First-principles data

Ca3Si9B36C [R3m] / r2SCAN, of the electrons alone, at long wavelengths / refractive index anisotropy (Δn) 0.070 / refraction index 2.963
Mg3SeS2 [Cc] / r²SCAN / largest principal value of the r2SCAN BTE lattice thermal conductivity tensor at 300 K 14.70 W/m·K
Ca₂Ge₃O₈ [C2/m, no. 12], temperature: 300 / HSE06 / lattice thermal conductivity along the most conductive direction at 300 K from the Boltzmann transport equation with HSE06 9.84 W/m·K / isotopically pure mean κL at 300 K (HSE06, BTE) 7.60 W/m·K / four-phonon scattering rate normalized to the total rate for heat-carrying phonons at 300 K (BTE at the HSE06 level) 6.0 % / cutoff MFP giving half of the total lattice thermal conductivity at 300 K by the BTE with the HSE06 hybrid functional 42.3 nm / κL along a at 300 K (HSE06, BTE) 7.27 W/m·K / HSE06 phonon thermal conductivity in the b direction at 300 K from Boltzmann transport theory 6.19 W/m·K
MnMoN₂ [P6₃/mmc, no. 194] / r²SCAN / net magnetic moment μ 0.00 Bohr magnetons per atom